Computed values

When the reaction SiF4(g) → SiF3* + F* (dissociative adsorption) at two neighbouring rebonded atoms at a step's foot (bare Si and bare Si) on otherwise H-passivated Si(001)-2×1 surface with rebonded SB steps (surface cell area 4.73 nm²) is calculated with r²SCAN+rVV10, the Si-Si distance at the transition state (a bond that the reaction forms) is 2.55 Å, the F-Si distance at the transition state (a bond that the reaction forms) is 2.48 Å, the Si-F distance at the transition state (a bond that the reaction breaks) is 1.66 Å and the lower bound on the transition state's imaginary frequency is 66 cm-1.